DFT results

When rhombohedral In2Al3AsBi4 (R3m) is calculated with LDA, the volume per atom is 31.2 Å³/atom.
When Zn2ScAl3O8 (R-3m) (on the lattice of Zn2ScGa3O8) is calculated with HSE06, the calculated Eg (direct) is 5.008 eV.
When tetragonal SrAg2GaSn (I4mm) (in the SrAg2GaGe lattice) is calculated with r2SCAN-L, the electronic DOS in a window of about ±0.2 eV centered on the Fermi energy is 0.397 states/eV per atom.
We ran PBEsol on hexagonal hafnium lead carbide (P6_3/mmc) (biaxial ε∥ = -1.5%, (0001) plane) and found that its volume per atom is 17.3 Å³/atom.